Simulation summary

| formula | symmetry | system | method | remark | result |
|---|---|---|---|---|---|
| α-quartz SiO2 | - | substitutional selenium impurity at the oxygen site (Se_O), charge +1, spin 1/2, about C1 symmetry, nucleus: O with 2 Si at 1.62 to 1.63 Å, 3.25 Å from the atom with the most spin | PBEsol on HSE06 geometries | - | ¹⁷O isotropic hyperfine coupling constant -9.48 MHz; ¹⁷O anisotropic HFCC A_aniso (A∥ = A_iso + 2A_aniso) -3.53 MHz; nuclear quadrupole coupling constant of ¹⁷O -4.96 MHz; Voronoi spin population of the atom 0.029 electrons |
| clean ruthenium (0001) surface | - | reaction [CHO2]* + Hf(NMe2)4 → NMe2* + [CHO2]Hf(NMe2)3* (Hf(NMe2)4 = tetrakis(dimethylamido)hafnium) at a full inhibitor layer of HCOOH (bound by HCOOH → CHO2* + ½ H2; 7.6 per nm²), less one molecule per cell,, slab cell with a surface area of 1.57 nm² | optB88-vdW//r2SCAN+rVV10 | not checked against measurements | ΔEr for forming the adsorbed products from the non-interacting reactants -0.93 eV |
| CH3OH(ads) → CH3(ads) + OH(ads) on Ni(111) | - | - | r2SCAN+rVV10//rev-vdW-DF2 | not checked against measurements | energy of reaction with all species adsorbed separately -1.07 eV |
| Ir | Fm-3m | V replacing Ir at the coherent twin interface with (111) twin plane | r²SCAN | this method missed its lab check; the reference site may not be converged | Δγ per 1% of sites (dilute random solution estimate) -9.9 mJ/m² |
| otherwise H-covered Si(001)-2×1, with one Sb atom just under the site | - | reaction SiH2Cl2(g) → SiH2Cl* + Cl* (dissociative adsorption) at the two atoms of one dimer (bare Si and bare Si), 2.36 nm² cell | transition-state theory on rev-vdW-DF2//r2SCAN+rVV10 | r2SCAN+rVV10 missed its lab check on barriers | lg(k/s⁻¹), adsorbed state → TS, at 800 °C 10.2; lg(k/s⁻¹), adsorbed state → TS, at 1000 °C 10.4 |
| gas-phase dissociative ionization e⁻ + GeMe(NH2) → GeMe + NH2⁺ + 2 e⁻ | - | - | CCSD(T)//ωB97X-D3(BJ) | not checked against measurements | 0 K thermochemical threshold energy 14.93 eV |
| the gas-phase reaction SnHMe3 → SnMe3 + H | - | - | ωB97M-V//PBE0-D3(BJ) | - | bond dissociation energy at 298 K (as an enthalpy) 320.4 kJ mol⁻¹; reaction Gibbs energy, ΔrG, at T = 298 K and p = 1 bar 285 kJ mol⁻¹; reaction Gibbs energy, ΔrG, at T = 500 K and p = 1 bar 261 kJ mol⁻¹; reaction Gibbs energy, ΔrG, at T = 700 K and p = 1 bar 236 kJ mol⁻¹ |
| ordered Hf0.5Zr0.5O2 | Pc | oxygen monovacancy next to a substitutional aluminum impurity at the hafnium site (V_O–Al_Hf), polar orthorhombic phase, Hf and Zr in alternate (001) planes, charge 0, spin 1/2, on the O site with 2 Hf and 2 Zr at a mean 2.19 Å, about C1 symmetry, nucleus: O with 2 Zr at 2.04 to 2.12 Å and 1 Hf at 2.14 Å, 5.13 Å from the atom with the most spin | HSE06 | - | principal component of A(¹⁷O) with the smallest absolute value -7.65 MHz; ¹⁷O HFC principal value Aii (second largest in magnitude) -7.70 MHz; largest-magnitude principal value of the ¹⁷O hyperfine tensor -12.9 MHz; core spin-polarisation contribution to A_iso(¹⁷O) 1.10 MHz |
| clean Si(001)-(2×1) | - | reaction AsH3(g) → AsH2* + H* (dissociative adsorption) at neighbouring atoms of two dimers in one row (bare Ge and bare Ge), lateral cell area of 2.36 nm² | r2SCAN+rVV10 | not checked against measurements | reactant adsorption energy (negative if bound) -0.86 eV |
| diamond-cubic Ge | Fd-3m | Se on Ge's site, net spin 0 μB at charge +2 and 1 μB at charge +1 | r²SCAN | such values missed their lab check | ΔE_rel at q = +2, initial geometry q = +1 0.02 eV; Huang–Rhys factor for lattice relaxation after the charge-state change +1 → +2, evaluated in charge state +2 0.96; effective mode energy in charge state +2, one-dimensional +2/+1 configuration coordinate 21 meV; ΔE_rel at q = +1, initial geometry q = +2 0.02 eV; Huang–Rhys factor for lattice relaxation after the charge-state change +2 → +1, evaluated in charge state +1 0.93; effective mode energy in charge state +1, one-dimensional +2/+1 configuration coordinate 20 meV |
| a-InGaO (In:Ga = 2:1) | - | Ga atom (bonded to 4 O; 3.37 Å from the defect) at an O vacancy (charge 0; the missing O was bonded to 3 In and 1 Ga; nearest metals In at 1.7 Å, In at 2.0 Å, Ga at 2.2 Å, In at 2.7 Å and Ga at 3.3 Å) | LAK on r2SCAN geometries | such values missed their lab check; a learned potential made the glass; includes a lasting rearrangement of the glass | quadrupole interaction constant C_Q of the ⁷¹Ga nucleus 25.9 MHz |
| hydroxylated monoclinic ZrO2(-111) facet bearing 4.5 bridging OH groups per square nanometer | - | reaction [C2H3O2]* + Hf(NMe2)4 → NMe2* + [C2H3O2]Hf(NMe2)3* (Hf(NMe2)4 = tetrakis(dimethylamido)hafnium) at a full inhibitor layer of acetic acid (bound by AcOH + OH* → C2H3O2* + H2O; 4.5 per nm²), less one molecule per cell,, slab cell with a surface area of 1.33 nm² | ωB97M-V//r2SCAN+rVV10 | not checked against measurements; in the adsorbed product the ligand only bridges to the surface | ΔEr for forming the adsorbed products from the non-interacting reactants -0.87 eV |
| isolated neutral V–Ba atom pair | - | ΔE = E_pair − ΣE_atom, lowest electronic state identified | scalar-relativistic r2SCAN | not checked against measurements; r2SCAN's free V atom has a configuration that isn't the lowest in CCSD(T) | interatomic potential energy U(r) at r = 1 Å 165.9 eV; interatomic potential energy U(r) at r = 1.1 Å 107.4 eV; interatomic potential energy U(r) at r = 1.2 Å 71.33 eV; interatomic potential energy U(r) at r = 1.3 Å 47.25 eV; interatomic potential energy U(r) at r = 1.4 Å 31.02 eV; interatomic potential energy U(r) at r = 1.5 Å 20.23 eV |
| the gas-phase ion-pair formation e⁻ + In(vinyl)3 → In(vinyl)2⁺ + C2H3⁻ + e⁻ | - | - | CCSD(T)//ωB97X-D3(BJ) | not checked against measurements | 0 K thermochemical threshold energy 8.45 eV |
| Ta(NH2)F adsorbed on N-terminated ε-TaN(10-11) | - | - | rev-vdW-DF2 | this method missed its lab check | ΔEf [Ta(s), HF(g), NH3(g), H2(g) reference] -3.32 eV |
| interfacial B in the Rh(111)/Ti-TiN(111) coincidence interface (Ti-terminated TiN) | - | solute coverage 1 atom per 1.00 nm², 16:13 coincidence cell, 13.9° rotation, TiN strained -0.4% and -0.4% | r²SCAN | this method missed its lab check; an idealized interface, with no sites tried inside the TiN; the conductor would break within itself first | change in Griffith work of interfacial separation per solute atom (Rice-Wang, negative if embrittling), solute on the rhodium fracture surface -0.06 eV; segregation-induced change in ideal work of fracture per unit area, solute ending up on the Rh fracture surface -0.01 J/m^2 |